First-principles data

At the PBEsol+DMFT level, rhombohedral Mn3FeSi4 [R3] shows a largest persistent d-electron local moment in the paramagnet of 0.708 Bohr magnetons and a largest equal-time local magnetic moment of any d shell of 1.991 Bohr magnetons. At the PET-OMat-S+D3(BJ) (machine-learned potential) level, a Si substitutional on Sn (Si_Sn) in cubic BaSnO3 [Pm-3m] (1/8 substitution) shows a substitution energy of -1.4 eV. According to r2SCAN, orthorhombic HfCo6Ga5 [Cmmm] has a cell volume per atom of 12 Å3/atom. At the r2SCAN+D3(BJ)-ATM level, the (100) surface of MgZnO2 [P-4m2] (4.9 Å film) shows a surface energy σ of 1.5 J m⁻².